DFT results

PBEsol ΔSCF on r²SCAN+rVV10 geometries run on Ir(111) surface with a 1/4 ML (2×2) oxygen overlayer in fcc hollow sites, surface Ir atom (bonded to 9 Ir, and to Si of the adsorbate; 1.2 Å below the adsorbate-free surface's top heavy atom) beside intact adsorbed SiF2, coverage 0.98 per nm² (remark: its lab check passed, but had no case like this; a bond of the surface opens) finished: core-level Ir 4f7/2 binding energy (from the Fermi level, calibrated to one measured line) = 60.27 eV, core-level Ir 4f7/2 binding-energy shift (relative to the substrate's own line) = -0.54 eV